Formula	Symmetry	Case	Method	Remark	Result
BaPr₂Sc₂O₇	P4₂/mnm	substitutional La on the Ba site, in the growth that favours it most	r2SCAN with HSE06 band edges	further charges may be stable	formation energy with Fermi level at valence band top (charge +1) -3.67 eV
tetragonal SrMoO₄	-	Mo interstitial, in the growth that favours it most	r2SCAN with HSE06 band edges	further charges may be stable	formation energy with Fermi level at valence band top (charge +1) -1.02 eV
monoclinic Ga₂O₃	-	complex of substitutional Zr on the Ga site and an O vacancy defect	r²SCAN	-	binding energy (positive if they attract) (Zr_Ga(+1) + v_O(0) → Zr_Ga–v_O(+1)) -0.49 eV
Ba3IrIn3	C2/m	193Ir Mössbauer spectrum	r²SCAN	-	quadrupole splitting (Ir) -3.11 mm/s; field gradient Vzz (Ir) -20.1 ×10²¹ V/m²; field gradient's asymmetry (Ir) 0.07